{"formula": "amorphous In-Ga oxide (In:Ga = 1:5)", "case": "O atom (neighbours Ga at 1.80 Å (which has 4 O), Ga at 1.84 Å (3 O); 3.26 Å from the defect) at an O vacancy holding one H (charge -1; as H on metal; the missing O was bonded to 1 In and 2 Ga; nearest metals Ga at 1.8 Å, In at 2.1 Å, Ga at 2.1 Å, Ga at 3.4 Å and Ga at 3.6 Å)", "xc": "LAK on r2SCAN geometries", "remark": "such values missed their lab check; a learned potential made the glass; metals trap two of the electrons, and in HSE06 such forms are almost never as stable as charge +1", "C_Q(¹⁷O) [MHz]": 3.99, "η (EFG)": 0.73}
{"formula": "NbN", "sg": "P-6m2", "case": "dissolved K, rich limits set by the pure elements or spontaneous vacancies, ignoring other compounds", "xc": "PBEsol on r2SCAN geometries", "remark": "the same calculation in r2SCAN missed its lab check; a structure wasn't relaxed in its final electronic state; this route is in doubt", "equilibrium activation energy Q for diffusion via Nb vacancies in the Nb-rich limit, measured from its lowest-energy site [eV]": 6.05, "equilibrium activation energy Q for diffusion via Nb vacancies in the N-rich limit, measured from its lowest-energy site [eV]": 3.39}
{"formula": "Si₀.₅Ge₀.₅(100) decorated with OH on each dimer's Si atom and H on its Ge atom, zigzag along the row", "case": "loss peak (mostly the Ge-H stretch of GeH bonded to three Si) in the infrared difference spectrum (after less before, reacting groups only, field normal to the surface, 20 cm-1 line width) of the step O-H* + MoO2Cl2 → O-MoO2Cl* + HCl, 1.2 nm² cell", "xc": "r2SCAN+rVV10", "remark": "not checked against measurements; one random arrangement of the alloy; the product may have lower forms", "per-cell reduction in infrared intensity IIR, from peak height as a single-line equivalent [km/mol]": 63}
{"formula": "a C dangling bond (backed by three Si, a C adatom over a second-layer C) with added SH near the interface of SiO2 on the polar faces of 4H-SiC", "case": "0.4 Å into the amorphous SiO2 from interface 1, the Si face, (0001), of 4H-SiC against SiO2", "xc": "HSE06", "remark": "one site in one model; the passivant also bonds to other atoms; the defect moves or rebonds away from this site", "net spin magnetic moment in charge state +2 [Bohr magnetons]": 0.00}
{"formula": "interstitial O near the interface of amorphous HfO2 on amorphous SiO2", "case": "5.3 Å into the amorphous HfO2 from interface 1, bonded to 2 O at charge +2, bonded to 3 Hf at charge -2", "xc": "TASK", "remark": "one site in one model; a metastable level in HSE06; the glass itself may hold the carrier; the defect moves or rebonds away from this site; the same calculation in HSE06 missed its lab check", "-1/-2 trap level above the valence band edge of amorphous HfO₂ [eV]": 0.57}
{"formula": "Ru segregated at the Σ7 (321)[1̄11] symmetric tilt grain boundary in fcc Rh", "case": "substituting on the most open Rh site, one solute atom per 0.81 nm²", "xc": "r²SCAN", "remark": "this method missed its lab check", "impurity segregation energy with respect to the substitutional position in bulk Rh (negative = attractive) [eV]": 0.09}
{"formula": "phosphorus-doped oxide (PSG) with 1 P per 8 Si (Si₃₂P₄O₇₄ cell)", "case": "reaction P-O + H2S → P-SH + H-O of one molecule with one P-O bond, at one 1.58 Å bond picked for a low transition state, with the attacked P bonded to 4 O, and the leaving O to 1 P and 1 Si at an angle of 143° to the bond, with the molecule beside it, before it reacts", "xc": "r2SCAN+rVV10", "remark": "the glass is a bond-switching model", "leaving-group distance d(P–O_lg) at the attacked P [angstrom]": 1.57, "distance between the attacked P and the S of the molecule [angstrom]": 4.77, "S(molecule)–H(transferred) distance [angstrom]": 1.34, "distance d(O–H) between the leaving and transferred atoms [angstrom]": 4.96}
{"formula": "heterostructure of Al₂O₃ on 4H-SiC with (0001) substrate orientation", "case": "O atom (bonded to 3 Al at 1.78 to 2.08 Å; 1.9 Å from the defect's centre; 2.5 Å into the amorphous Al2O3 from the interface at the C face (000-1) of 4H-SiC) at an O vacancy (charge +2; 2.1 Å into the amorphous Al2O3 from the interface at the C face (000-1) of 4H-SiC) in a stack", "xc": "HSE06 ΔSCF", "remark": "atoms' shifts narrowly missed their lab check; one small model of the interface; includes a wider rearrangement of the stack", "ΔBE(O 1s) vs. the interior mean of defect-free amorphous Al₂O₃ [eV]": 0.24}
{"formula": "Si2H6 adsorbed on Ru/Si-terminated CsCl-type RuSi(110) precovered with 6.2 CO per nm²", "case": "0.97 nm² cell", "xc": "RPBE//rev-vdW-DF2", "remark": "the same calculation in rev-vdW-DF2 missed its lab check on clean surfaces; an adsorbate has partly split; an adsorbed state may be short-lived; it may split as it lands", "Ead (negative = bound) [eV]": 0.90, "coverage-induced change in adsorption energy from the clean surface (positive if weaker) [eV]": 2.67}
{"formula": "non-crystalline Si₂N₂O", "case": "reaction Si-N + HCl → Si-Cl + H-N of one molecule with one Si-N bond, at one 1.76 Å bond picked as typical, with the attacked Si bonded to 1 O and 3 N, and the leaving N to 3 Si at angles of 134° and 139° to the bond, with the molecule beside it, before it reacts", "xc": "r2SCAN+rVV10", "remark": "a learned potential made the glass", "leaving-group distance d(Si–N_lg) at the attacked Si [angstrom]": 1.84, "distance between the attacked Si and the Cl of the molecule [angstrom]": 2.40, "Cl(molecule)–H(transferred) distance [angstrom]": 1.54, "distance d(N–H) between the leaving and transferred atoms [angstrom]": 2.66}
{"formula": "the aqueous cleavage of the Si-O bond of Si(OH)3-OH by acetic acid", "case": "3 further explicit waters, etchant at 1 mol/L, associative path", "xc": "ωB97M-V/SMD//B3LYP-D4", "remark": "this method missed its lab check; no saddle was found, so a constrained structure stands in for it", "G_rel of the 1st TS (forming Si–O bond, 25 °C, zero at separated reactants) [kJ mol⁻¹]": 69.8}
{"formula": "a-SiO₂ with F (reconstructed)", "case": "one impact of a neutral 50 eV Ar atom, incident along the normal, aimed at a point 0.1 Å from the highest Si atom, on a line that passes 0.89 Å from F 0.8 Å above the top and 0.10 Å from Si 0.4 Å below the top, slab at 0 K, depths below the host's highest atom, negative above it", "xc": "r2SCAN molecular dynamics", "remark": "one trajectory, not a mean; a learned potential made the glass", "instantaneous slab kinetic energy (t = 280.9 fs) [eV]": 11.89}
{"formula": "reaction CoCp(CO)2* → Co(CO)2* + (Cp)* on Si-terminated CoSi2(111) precovered with 8.1 Cl per nm²", "case": "1.49 nm² cell", "xc": "rev-vdW-DF2", "remark": "this method missed its lab check on clean surfaces' barriers; the surface itself rearranges; a lower path may have been missed; only an estimate, as no saddle converged; DFT didn't follow the whole path", "activation energy from the adsorbed reactant [eV]": 2.22, "apparent activation energy relative to the gas-phase reactant [eV]": 1.75}
{"formula": "Ge-doped wurtzite Zn₀.₆₇Mg₀.₃₃O with Ge on 4.17% of cation sites and charge-compensating vacancies on 4.17% of cation sites", "case": "stress-free, one quasi-random Zn28Mg16Ge2O48 cell", "xc": "LDA", "remark": "not checked against measurements", "a-axis lattice constant [angstrom]": 3.214, "unit-cell edge c [angstrom]": 5.084}
{"formula": "aminated monoclinic HfO2(001), with 3.8 bridging NH2 and 3.8 bridging OH per nm², then modified (added HF: 0.9 per nm²)", "case": "recoil ejection of Hf(NH3) from the surface, kick along the outward normal to the group Hf(NH3) as a whole, which has 5 Hf-O and 1 Hf-F bonds to the surface and whose Hf lies 2.72 Å below the highest atom, 1.06 nm² cell at 0 K, one trajectory after a recoil of 19.27 eV, the departing fragment being the kicked atoms with any ligands that hung on them, less any that have broken away", "xc": "r2SCAN molecular dynamics", "remark": "may be off, as the trajectory didn't conserve energy well", "normal-component kinetic energy of the leaving fragment at 11.8 fs [eV]": 17.52, "normal-component kinetic energy of the leaving fragment at 25.3 fs [eV]": 14.35, "normal-component kinetic energy of the leaving fragment at 38.8 fs [eV]": 11.27, "normal-component kinetic energy of the leaving fragment at 55.3 fs [eV]": 7.99, "normal-component kinetic energy of the leaving fragment at 74.8 fs [eV]": 5.25, "normal-component kinetic energy of the leaving fragment at 98.8 fs [eV]": 3.24}
{"formula": "gaseous MoMe(CO)3", "case": "name: tricarbonyl(methyl)molybdenum", "xc": "G0W0@ωB97X-D3(BJ)//ωB97X-D3(BJ)", "remark": "not checked against measurements", "BE of occupied level 13 (levels counted from the highest, degeneracies grouped) [eV]": 21.8, "BE of occupied level 14 (levels counted from the highest, degeneracies grouped) [eV]": 34.3}